First-principles data

Crystal	Symmetry	System	Theory	Remark	ω_max(Γ) [cm⁻¹]
Bi₂Se₂IBr	No. 6	+2.4% uniaxial strain along [001], other dimensions held	DFT-LDA	without LO-TO splitting	177
Hf₂RuZn	No. 123	-	DFT (PBEsol)	without LO-TO splitting	178